First-principles data

Task: estimate the transition-state theory on PBE0-D3(BJ) on r2SCAN+rVV10 geometries result for one Xe atom in hydrogenated amorphous carbon (a-C:H) with 36% H (modelled as C96H54) (remark: not checked against measurements; the glass is a bond-switching model; uncertain by an order of magnitude or more; a real film may be far more permeable; in some cells the gas is partly an ion, which semilocal DFT favours).
Answer: log10 of the permeability in mol/(m s Pa) (dilute gas, 25 °C, median over 5 cells) -82.7, log10 of the permeability in mol/(m s Pa) (dilute gas, 200 °C, median over 5 cells) -57.4 and log10 of the permeability in mol/(m s Pa) (dilute gas, 400 °C, median over 5 cells) -44.6

Task: estimate the ωB97M(2)//PBE0-D3(BJ) result for the gas-phase reaction Nb(NtBu)(OtBu)3 → Nb(NtBu)(OtBu)2 + OtBu (remark: not checked against measurements).
Answer: bond dissociation enthalpy at 298 K 462.0 kJ/mol

Task: estimate the r2SCAN-D4/SMD//B3LYP-D4 with no outer waters result for the aqueous conversion of [CeCl2(H2O)7]⁺ (capped square antiprismatic, doublet) to [CeCl2(H2O)6]⁺ (square antiprismatic, doublet) (stoichiometry completed with H₂O(l)) (remark: not checked against measurements; Ce's f orbital was held fixed, which can move it by several kJ/mol).
Answer: standard Gibbs energy change at 25 °C 2.7 kJ/mol

Task: estimate the one-shot HSE06 on r2SCAN+rVV10 orbitals and geometries result for a free-standing (-111) slab of monoclinic (P21/c) ZrO2 with 6 cation layers (bare, doped with 1 Ti for Zr per 44 Å² cell, dopants in the second cation layer) (remark: the same calculation in r2SCAN+rVV10 missed its lab check).
Answer: segregation energy from the film's middle (negative if favorable) 0.007 eV per Ti

Task: estimate the PBE0-D3(BJ) on r2SCAN+rVV10 geometries result for the reaction Si-N + HF → Si-F + H-N of one molecule with one Si-N bond in a-SiCN:H (21 at.% H, Si46N32C26H28) (for one 1.77 Å bond between the attacked Si (bound to 1 H, 3 N) and the leaving N (bound to 3 Si, at 113° and 116° to the bond), selected for a low-energy transition state) (remark: not checked against measurements; the glass is a bond-switching model; this glass's gap and easiest reactions may be those of defects).
Answer: energy of the molecule beside the bond before it reacts (relative to the free gas and the empty glass) -0.44 eV

Task: estimate the r2SCAN on HSE06 geometries result for an As-vacancy complex (As_C–V_C) in C in Fd-3m (charge 0, spin 1/2, about C2h symmetry, nucleus: C with 4 C at 1.52 to 1.55 Å, 2.44 Å from the atom with the most spin, mean of 4 alike).
Answer: net spin on the atom (in its Voronoi cell) 0.015 electrons

Q: What does r2SCAN-D4/SMD//B3LYP-D4 give for the aqueous oxidation of the Si-Si bond of SiH2-Si on an edge of a ten-atom cage cut from silicon and capped with H, as on a (100) face (a cluster model of silicon) by peracetic acid (3 further explicit waters, etchant at 1 mol/L, one-step oxidation) (remark: this method missed its lab check)?
A: The Gibbs energy of the reactant complex relative to the separated reactants (25 °C) is 25.7 kJ/mol, the Gibbs energy of the transition state relative to the separated reactants (2 Si-O bonds form, Si-Si breaks, O-O breaks and H transfer, 25 °C) is 76.6 kJ/mol and the Gibbs energy of the product complex relative to the separated reactants (25 °C) is -427.0 kJ/mol.

Q: What does LAK give for D019 MgCd3 in P63/mmc (r2SCAN structure)?
A: The ballistic conductance per area (across the (0001) plane) is 0.525 ×10¹⁵ S/m², the ballistic conductance per area (across the (10-10) plane) is 0.518 ×10¹⁵ S/m², the ballistic conductance per area (across the (11-20) plane) is 0.530 ×10¹⁵ S/m² and the ballistic conductance per area (across the (10-11) plane) is 0.544 ×10¹⁵ S/m².

Task: estimate the r²SCAN result for the (0001) I1 intrinsic stacking fault in CdS in P63mc (2% biaxial tensile strain in the plane, periodic repeat of 50 Å) (remark: not checked against measurements).
Answer: theoretical band gap narrowing 0.016 eV, valence band edge relative to the perfect crystal's 0.005 eV and conduction band edge relative to the perfect crystal's -0.011 eV

Task: estimate the DD-RSH-CAM result for O replacing Ge (O_Ge) in ordered Ge0.25Si0.75 in P-4m2 (atomically ordered alloy) (remark: this method missed its lab check).
Answer: transition level above valence band (0/-1) 0.76 eV and transition level below conduction band (0/-1) 0.13 eV

Task: estimate the scalar-relativistic r2SCAN result for an isolated neutral P–Tc atom pair (b = 0 trajectory on the lowest electronic state found, as a function of relative translational energy) (remark: not checked against measurements).
Answer: distance of closest approach (at 300 eV) 0.773 Å, distance of closest approach (at 1000 eV) 0.532 Å and distance of closest approach (at 3000 eV) 0.3612 Å

Q: What does HSE06 on r2SCAN+rVV10 geometries give for indium-doped Al0.83Sc0.17N, rocksalt phase, doping level 16.7% of cation sites (unstressed, disorder represented by a single Al32Sc8In8N48 quasirandom cell) (remark: not checked against measurements)?
A: The highest filled level relative to the wurtzite phase's (aligned at the anions) is 0.78 eV and the lowest empty level relative to the wurtzite phase's (aligned at the anions) is 0.44 eV.

Task: estimate the PBEsol on r2SCAN+rVV10 geometries result for a substrate-free Hf0.5Zr0.5O2 film with a thickness of 6 cation layers, cut parallel to the (100) plane of the polar Pca21 crystal (polar axis c, Hf and Zr in alternate planes, 1×2 cell, bare, doped with 1 Sr for Hf and 1 O vacancy per 51 Å² cell, dopants in the second cation layer at the face with the lower vacuum level before doping) (remark: the same calculation in r2SCAN+rVV10 missed its lab check; includes a lasting rearrangement of the host).
Answer: segregation energy from the film's middle (negative if favorable) -0.724 eV per Sr

Q: What does r2SCAN+rVV10 give for SiMe3F adsorbed on fluorinated α-Al2O3(0001), with 15.3 bridging F per nm² (not dissociated, surface concentration 0.73E14 cm-2)?
A: The shortest nonbonded distance from adsorbate F to surface Al is 3.11 Å.

Q: What does ωB97M-V//ωB97X-D3(BJ) give for gaseous TaOF2⁻ (anion of: difluorooxotantalum)?
A: The ground-state spin multiplicity is 1.

Q: What does r²SCAN give for Sb substituting for Si at the B20 CoSi(001)/Ti-terminated TiN(111) coincidence interface (one impurity atom per 1.15 nm², near-coincidence match of 6:15 surface cells, in-plane rotation 0°, misfit accommodated by straining TiN 1.5% and -2.4%) (remark: not checked against measurements; an idealized interface, with no sites tried inside the TiN; the host has moments that may be an artifact; the interface was relaxed in a higher electronic state; the conductor would break within itself first)?
A: The free-surface segregation energy from a substitutional site in bulk CoSi (negative if bound) (solute on the TiN fracture surface) is -2.66 eV.

Q: What does PBEsol + a Boltzmann size-effect model give for HfRuP in P-62m ((11-20) top surface, current in that plane and perpendicular to [0001], single crystal with fully diffuse surfaces) (remark: not checked against measurements; its bulk resistivity comes from a calculation that missed its lab check; the lattice has imaginary phonons at 295 K in one or more functionals; the mean free path is too short for Boltzmann transport to be reliable)?
A: The square-wire resistivity at 295 K (5 nm wide) is 502 μΩ cm, the square-wire resistivity at 295 K (10 nm wide) is 461 μΩ cm and the square-wire resistivity at 295 K (20 nm wide) is 442 μΩ cm.

Q: What does HSE06 give for interstitial H next to interstitial O in alpha-quartz SiO2 in P3221 (in its lowest form at each charge) (remark: not checked against measurements)?
A: The transition level above valence band (+1/0) is 2.23 eV, the pressure coefficient of the transition level's height above the valence band (+1/0) is 71 meV/GPa and the pressure coefficient of the transition level's depth below the conduction band (+1/0) is 34 meV/GPa.

Q: What does HSE06 on r2SCAN geometries give for an O atom (bonded to 2 Ga and 1 Zn; 3.81 Å from the defect) at interstitial H (charge +1; as a hydroxyl; nearest metals Ga at 2.4 Å, Ga at 2.5 Å, Zn at 2.9 Å, Zn at 3.1 Å and Ga at 3.2 Å) in amorphous InGaZnO4 with a low mass density of 5.24 g cm⁻³ (remark: such values missed their lab check; a learned potential made the glass)?
A: The quadrupole coupling C_Q of ¹⁷O is 5.65 MHz.

Q: What does r2SCAN-D4//PBE0-D3(BJ) give for gaseous Ru(Me-amd)2 (Me-amd: N,N'-dimethylacetamidinato)?
A: The energy of the broken-symmetry singlet relative to the triplet is 25.6 kJ/mol.

Q: What does HSE06 give for oxygen vacancy (V_O) close to the interface between amorphous Al2O3 and amorphous InGaZnO4 (6.4 Å into the amorphous InGaZnO4 from interface 1, total charge 0, reaction: the O vacancy + H2 → 2 H on its cations) (remark: one path at one site in one model; an end point may not be fully relaxed; more than one step, with one saddle converged; not checked against measurements)?
A: The energy of the transition state relative to the neutral site alone and H2 in the gas is 2.10 eV.

Task: estimate the r2SCAN+rVV10 result for the reaction Si-H + HCl → Si-Cl + H2 of one molecule with one Si-H bond in a-SiCN:H (39 at.% H, Si36N22C28H54) (average of 3 typical bonds) (remark: barely checked against measurements; the glass is a bond-switching model; probably about 0.2 eV too low, to judge by coupled cluster on molecules).
Answer: transition-state energy (relative to the free gas and the empty glass) 1.04 eV and activation barrier (from the molecule's lowest state beside the bond) 1.50 eV

Task: estimate the ωB97M(2)//PBE0-D3(BJ) result for the gas-phase reaction Mo(CH2CHCH2)Cp(CO)2 → Mo(CH2CHCH2)(CO)2 + Cp (remark: not checked against measurements; far from the other functionals; a ground state's spin is unsure).
Answer: reaction enthalpy at 298 K 517.2 kJ/mol

Task: estimate the HSE06+rVV10 on r2SCAN+rVV10 geometries result for single Sb atom on freestanding graphene with a divacancy reconstructed into three pentagons and three heptagons (remark: the same calculation in r2SCAN+rVV10 missed its lab check).
Answer: binding energy (at its deepest site, against the free atom, positive if bound) 0.99 eV, energy relative to the free atom (at the transition state for passing through) 5.04 eV, energy relative to an adatom on the pristine sheet (at its deepest site) -0.80 eV and energy relative to an adatom on the pristine sheet (at the transition state for passing through) 5.24 eV

Task: estimate the CCSD(T)//PBE0-D3(BJ) result for the gas-phase reaction CoI2 + SiH4 → CoHI + SiH3I (remark: not checked against measurements; spin-orbit coupling is treated only roughly).
Answer: reaction enthalpy at 298 K 104.1 kJ/mol

Task: estimate the DD-PBE0 on HSE06 geometries result for Sn replacing Hf (Sn_Hf) in monoclinic HfO2 in P21/c (charge -1, spin 1/2, about C1 symmetry, nucleus: O with 3 Hf at 2.09 to 2.21 Å and 1 Sn at 2.36 Å, 2.36 Å from the atom with the most spin) (remark: this charge is never the stable one).
Answer: isotropic ¹⁷O hyperfine coupling a -60.8 MHz, axial ¹⁷O hyperfine coupling b (A∥ = a + 2b) -6.18 MHz, quadrupole coupling eQVzz/h of ¹⁷O -1.36 MHz and net spin on the atom (in its Voronoi cell) 0.056 electrons

Q: What does ωB97X-D3(BJ) give for gaseous Ga(allyl)Me2⁻ (doublet, anion of: (allyl)dimethylgallium)?
A: The zero-point energy is 3.793 eV.

Q: What does r2SCAN molecular dynamics give for one impact of a neutral 14.3 eV Xe atom on bare Pt(111) (incident at 45° from the normal, on a line that passes 1.37 Å from Pt at the top and 0.74 Å from Pt at the top, slab at 0 K, depths below the host's highest atom, negative above it) (remark: one trajectory, not a mean)?
A: The kinetic energy of the projectile (at 83.8 fs) is 8.01 eV, the kinetic energy of the projectile (at 91.5 fs) is 7.41 eV, the kinetic energy of the projectile (at 147.8 fs) is 8.54 eV, the kinetic energy of the projectile (at 202.4 fs) is 8.76 eV, the kinetic energy of the projectile (at 238.6 fs) is 8.76 eV and the kinetic energy of the projectile (at 293 fs) is 8.70 eV.

Q: What does PBEsol give for layered hexagonal (held flat) GaN with Y on 8.33% of the cation sites (clamped to the wurtzite phase's (0001) plane at +2% biaxial strain, one quasi-random Ga44Y4N48 cell) (remark: not checked against measurements)?
A: The lattice constant a is 3.300 Å and the lattice constant c is 4.886 Å.

Q: What does PBEsol give for the band of the antisymmetric Ge-H stretch of GeH3 bonded to Si (2 modes per cell) at the reacting site after the step GeH4(g) → GeH3* + H* (at two neighbouring top atoms (bare Si and bare Si)) on otherwise H-passivated (111) surface of Si (1.2 nm² surface cell) (remark: not checked against measurements; the product may have lower forms; rough, from few k-points)?
A: The infrared intensity (per cell, summed over both in-plane directions) is 220 km/mol.

Q: What does r2SCAN+rVV10 on r2SCAN geometries give for cleavage through a sheet of interstitial H in the (111) plane of Cu in Fm-3m (6.03 H per nm² or 1 per 3 primitive cells of the plane, neutral cell, cut between atomic planes 2.06 Å apart) (remark: not checked against measurements)?
A: The change in the rigid work of separation per H atom (from the pure crystal's) is -0.65 eV, the peak traction (in rigid separation, estimated at r2SCAN's peak opening) is 21.0 GPa and the relative change in the peak traction (from the pure crystal's, estimated at r2SCAN's peak opening) is -12.6 %.

Task: estimate the r2SCAN+rVV10 result for phenol adsorbed on Ru(0001), with a quarter layer of O in hcp hollows (2×2) (not dissociated, surface concentration 0.99E14 cm-2).
Answer: net Bader charge on the adsorbate -0.07 e and work function change on adsorption -0.99 eV